CdHgTe$_{2}$ (11-20) surface (space group #160), 9.2-Å-thick slab by GGA-PBE -> ionisation energy 5.0 eV
Li$_{4}$GeSiS$_{6}$ (010) surface (space group #8), 5.9-Å-thick slab by PBE+D3 -> ionisation energy 5.8 eV
defect stannite zinc gallium sulfide (101) surface, 13.9-Å-thick slab by PBE+D3(BJ) -> ionisation energy 6.1 eV
Ga$_{3}$TeSe$_{2}$, 2D slab by r²SCAN -> ionisation energy 5.7 eV
1T-hafnium(IV) selenide, 2D slab, 1L by HSE06@PBE -> ionisation energy 5.9 eV
Ga$_{3}$As$_{2}$Sb (11-20) surface (space group #156), 4.1-Å-thick slab by GGA-PBEsol -> ionisation energy 5.1 eV
Bi$_{2}$Br$_{3}$Cl$_{3}$, 2D slab by WC (remark: doubtful) -> ionisation energy 7.6 eV
Zn$_{2}$SeTe (11-20) surface (space group #156), 8.3-Å-thick slab by GGA-PBEsol -> ionisation energy 5.5 eV